Calculated properties

r2SCAN run on NiCu₈Au₂ [C2/m] finished: single-crystal elastic constant C11 = 213 GPa, single-crystal elastic constant C12 = 154 GPa, single-crystal elastic constant C13 = 115 GPa, single-crystal elastic constant C22 = 201 GPa, single-crystal elastic constant C23 = 147 GPa, single-crystal elastic constant C33 = 235 GPa
r2SCAN run on Zr₅GaSn₂ [I4/mcm] finished: single-crystal elastic constant C11 = 221 GPa, single-crystal elastic constant C12 = 83.1 GPa, single-crystal elastic constant C13 = 64.2 GPa, single-crystal elastic constant C33 = 171 GPa, single-crystal elastic constant C44 = 42.6 GPa, single-crystal elastic constant C66 = 76.0 GPa
r2SCAN run on monoclinic Cu2SiS3 [Cc] finished: single-crystal elastic constant C44 = 32.9 GPa, single-crystal elastic constant C55 = 30.1 GPa, single-crystal elastic constant C66 = 39.0 GPa, single-crystal elastic constant C15 = -2.5 GPa, single-crystal elastic constant C25 = 0.7 GPa, single-crystal elastic constant C35 = 0.9 GPa
r2SCAN run on WCrCoIr [Pmmm] finished: single-crystal elastic constant C44 = 171 GPa, single-crystal elastic constant C55 = 190 GPa, single-crystal elastic constant C66 = 204 GPa